When ordered Sc0.5In0.5N (space group P4/nmm) (+1.5% biaxial strain in the (001) plane) is calculated with PBEsol, the energy relative to the unstrained cell is 5.131 meV/atom and the mean in-plane stress, positive in tension is 4.665 GPa.
When SrTe (space group P6_3/mmc) is calculated with PBEsol on HSE06 bands + spin-orbit coupling, the electron mobility at 300 K (mean over directions) is 50.75 cm²/(V s), the electron mobility at 300 K (in the basal plane) is 55.83 cm²/(V s), the electron mobility at 300 K (along c) is 40.60 cm²/(V s), the electron mobility at 300 K (along the stress) is 55.83 cm²/(V s), the electron mobility at 300 K (across the stress, on average) is 48.21 cm²/(V s) and the hole mobility at 300 K (mean over directions) is 60.80 cm²/(V s).
When SrMg2H6 (space group P4/mmm) is calculated with AM05+SOC, the calculated band gap is 2.51 eV.
When AlSnTe3 (space group P-31m) is calculated with LDA, the calculated band gap is 0.36 eV.